According to OFR2, cubic AlH<sub>6</sub>NaSr in F-43m, No. 216 (under +3% shear between [001] and [110]) has a strain energy per atom of 0.833 meV atom⁻¹ and a shearing stress of 0.829 GPa. According to PET-OMAD-S (machine-learned potential), orthorhombic Mg<sub>3</sub>O<sub>4</sub>Zn in Pmmm, No. 47 (biaxial ε<sub>∥</sub> = -1.2%, (001) plane) has a strain energy per atom of 3.264 meV atom⁻¹ and a mean in-plane stress σ<sub>∥</sub> (positive = tensile) of -4.662 GPa. According to MEAM (force field), α-titanium (under +3.6% shear between [0001] and [11-20]) has a strain energy per atom of 3.009 meV atom⁻¹ and a shearing stress of 1.539 GPa. At the r²SCAN+D3(BJ) level, RbHS in Cmcm (+2% biaxial strain in the (001) plane) shows a strain energy per atom of 1.422 meV atom⁻¹ and a mean in-plane stress σ<sub>∥</sub> (positive = tensile) of 0.443 GPa. According to PET-MAD-S 1.6 (machine-learned potential), hexagonal CFLaO<sub>3</sub> in P-62m, No. 189 (under +2.4% shear between [0001] and [11-20]) has a strain energy per atom of 0.745 meV atom⁻¹ and a shearing stress of 0.833 GPa. According to r²SCAN+rVV10, WMo2Se2Te4 in P3m1 (+1% biaxial strain in the (0001) plane) has a strain energy per atom of 2.639 meV atom⁻¹ and a mean in-plane stress σ<sub>∥</sub> (positive = tensile) of 1.694 GPa. At the r²SCAN+rVV10+SOC level, trigonal Ce<sub>2</sub>N<sub>2</sub>Se in P-3m1, No. 164 (-3% biaxial (0001) strain at constant perpendicular cell length) shows a strain energy per atom of 32.97 meV atom⁻¹ and a mean in-plane stress σ<sub>∥</sub> (positive = tensile) of -10.35 GPa. According to rVV10, rhombohedral In<sub>4</sub>SSe<sub>3</sub> in R3m, No. 160 (biaxial ε<sub>∥</sub> = -1%, (0001) plane) has a strain energy per atom of 1.362 meV atom⁻¹ and a mean in-plane stress σ<sub>∥</sub> (positive = tensile) of -0.747 GPa. According to PBEsol, zinc-blende ZnSe in F-43m (+2.25% shear strain between [110] and [001]) has a strain energy per atom of 1.410 meV atom⁻¹ and a shearing stress of 0.892 GPa. According to PET-OMAD-S (machine-learned potential), ZrNbSe4 in I-4m2 (-1.5% uniaxial strain along [001], other dimensions held) has a strain energy per atom of 1.190 meV atom⁻¹ and an applied uniaxial stress (σ > 0 for tension) of -1.166 GPa. At the rev-vdW-DF2 level, epsilon-InSe in P-6m2 (-2% uniaxial strain along [0001]) shows a strain energy per atom of 1.134 meV atom⁻¹ and an applied uniaxial stress (σ > 0 for tension) of -0.573 GPa. At the CHGNet 0.3.0 (machine-learned potential) level, tetragonal Ni<sub>2</sub>P<sub>2</sub>Zr in I4/mmm, No. 139 (biaxial ε<sub>∥</sub> = +0.5%, (100) plane) shows a strain energy per atom of 0.331 meV atom⁻¹ and a mean in-plane stress σ<sub>∥</sub> (positive = tensile) of 0.773 GPa. At the PET-OMat-S (machine-learned potential) level, cubic Ba<sub>2</sub>O<sub>6</sub>TaTl in Fm-3m, No. 225 (ε_[001] = -1.6%, uniaxial) shows a strain energy per atom of 1.878 meV atom⁻¹ and an applied uniaxial stress (σ > 0 for tension) of -2.497 GPa. At the r²SCAN+rVV10+SOC level, rhombohedral As<sub>3</sub>Ga<sub>4</sub>InP<sub>2</sub> in R3m, No. 160 (biaxial ε<sub>∥</sub> = +1.2%, (0001) plane) shows a strain energy per atom of 3.389 meV atom⁻¹ and a mean in-plane stress σ<sub>∥</sub> (positive = tensile) of 1.964 GPa. At the GFN1-xTB (tight binding) level, PtS2 in R-3m (-2.4% biaxial strain in the (0001) plane) (remark: doubtful: it relaxed to a cell whose proportions differ from the given one's by over 8%) shows a strain energy per atom of 6.562 meV atom⁻¹ and a mean in-plane stress σ<sub>∥</sub> (positive = tensile) of -2.469 GPa. According to r²SCAN, tetragonal BiOSe in I4/mmm, No. 139 (ε_[001] = +1%, uniaxial) has a strain energy per atom of 0.584 meV atom⁻¹ and an applied uniaxial stress (σ > 0 for tension) of 1.027 GPa. According to MACE-MPA-0+D3(BJ) (machine-learned potential), trigonal AsGa<sub>2</sub>P in P3m1, No. 156 (under +1.12% shear between [11-20] and [1-100]) has a strain energy per atom of 0.305 meV atom⁻¹ and a shearing stress of 0.402 GPa. According to MACE-MPA-0 (machine-learned potential), Ir2Ni in P-3m1 (-2% uniaxial strain along [11-20]) has a strain energy per atom of 8.415 meV atom⁻¹ and an applied uniaxial stress (σ > 0 for tension) of -10.26 GPa. At the PBEsol level, NbRhGe in F-43m (+1.5% uniaxial strain along [110]) shows a strain energy per atom of 2.414 meV atom⁻¹ and an applied uniaxial stress (σ > 0 for tension) of 3.185 GPa. According to MS0, NiAs-type MgSe in P63/mmc (-0.75% biaxial strain in the (0001) plane) has a strain energy per atom of 1.242 meV atom⁻¹ and a mean in-plane stress σ<sub>∥</sub> (positive = tensile) of -1.208 GPa. According to r²SCAN+D4, monoclinic AlGa<sub>3</sub>PSb<sub>3</sub> in Cm, No. 8 (+2% biaxial (010) strain at constant perpendicular cell length) has a strain energy per atom of 9.692 meV atom⁻¹ and a mean in-plane stress σ<sub>∥</sub> (positive = tensile) of 2.825 GPa. At the HSE06 level, hexagonal Cu<sub>3</sub>Sn in P6<sub>3</sub>/mmc, No. 194 (biaxial ε<sub>∥</sub> = +2%, (0001) plane) (remark: doubtful) shows a strain energy per atom of 6.668 meV atom⁻¹. At the CHGNet 0.3.0+D3(BJ) (machine-learned potential) level, NbN in I41md (-2.4% biaxial strain in the (001) plane) shows a strain energy per atom of 20.71 meV atom⁻¹ and a mean in-plane stress σ<sub>∥</sub> (positive = tensile) of -12.45 GPa. At the optB86b-vdW level, rhombohedral GST124 in R3m, No. 160 (under +0.75% shear between [1-100] and [0001]) shows a strain energy per atom of 0.073 meV atom⁻¹ and a shearing stress of 0.107 GPa. According to optB88-vdW, GaAlNP in P3m1 (-2.25% uniaxial strain along [11-20]) has a strain energy per atom of 3.855 meV atom⁻¹ and an applied uniaxial stress (σ > 0 for tension) of -3.565 GPa. At the PBEsol level, half-Heusler PdSbY (biaxial ε<sub>∥</sub> = -2.4%, (001) plane) shows a strain energy per atom of 14.91 meV atom⁻¹ and a mean in-plane stress σ<sub>∥</sub> (positive = tensile) of -4.371 GPa. According to SevenNet-0+D3(BJ) (machine-learned potential), tetragonal tantalum arsenide in I4<sub>1</sub>md, No. 109 (ε_[001] = +1.5%, uniaxial) has a strain energy per atom of 1.376 meV atom⁻¹ and an applied uniaxial stress (σ > 0 for tension) of 1.671 GPa. At the r²SCAN level, monoclinic AlAs<sub>5</sub>GaIn<sub>2</sub>Sb in Cm, No. 8 (+4.5% strain along [001], no Poisson relaxation) shows a strain energy per atom of 14.60 meV atom⁻¹ and an applied uniaxial stress (σ > 0 for tension) of 3.813 GPa. According to r²SCAN, monoclinic BaBi<sub>2</sub>S<sub>5</sub>Sr in Cm, No. 8 (under +3.6% shear between [100] and [010]) has a strain energy per atom of 2.950 meV atom⁻¹ and a shearing stress of 0.888 GPa. According to r²SCAN, tetragonal Ag<sub>2</sub>CdS<sub>4</sub>Zr in I-42m, No. 121 (biaxial ε<sub>∥</sub> = -1.5%, (100) plane) has a strain energy per atom of 1.234 meV atom⁻¹ and a mean in-plane stress σ<sub>∥</sub> (positive = tensile) of -0.535 GPa. According to PET-MAD-S 1.6 (machine-learned potential), Ruddlesden-Popper Ba<sub>2</sub>O<sub>4</sub>Zr in I4/mmm, No. 139 (ε_[100] = -1%, uniaxial) has a strain energy per atom of 1.117 meV atom⁻¹ and an applied uniaxial stress (σ > 0 for tension) of -2.104 GPa. At the r²SCAN level, orthorhombic AlLuMgO<sub>4</sub> in Imma, No. 74 (ε_[010] = +2%, uniaxial) shows a strain energy per atom of 2.844 meV atom⁻¹ and an applied uniaxial stress (σ > 0 for tension) of 3.922 GPa.